DFT results

Within r²SCAN, hexagonal TbPdSb in #194 is found to have a mean Bader basin volume (Tb) of 17.7 Å³, a mean Bader basin volume (Pd) of 22.7 Å³ and a mean Bader basin volume (Sb) of 28.2 Å³.
Within r2SCAN+rVV10, monoclinic CsHgBr₃ in #15 is found to have an energy above hull of 0.0 meV/atom, a cohesive energy of 2.38 eV/atom, a density of 5.29 g/cm³ and a formation energy with spin-orbit coupling of -1.183 eV/atom.